Calculated properties

Calculations on C15 Os2Np with DFT (r2SCAN) yield a magnetic moment per atom of 0.00 Bohr magnetons per atom. As measured, it has a saturation moment per atom of 0.13 μB (Laves).

Calculations on SmAgS2 [R-3m] with PBEsol+U yield a magnetic moment per atom of 1.30 Bohr magnetons per atom.

Calculations on NiCo [P4/nmm] with hybrid DFT (HSE06) yield a magnetic moment per atom of 1.34 Bohr magnetons per atom. Experimentally, Co0.5Ni0.5 (alloy, fcc, Fm-3m) has a saturation moment per atom of 1.173 μB (298 K).

Calculations on Np2Rh2Al [P4/mbm] with PBEsol+SOC yield a magnetic moment per atom of 1.11 Bohr magnetons per atom.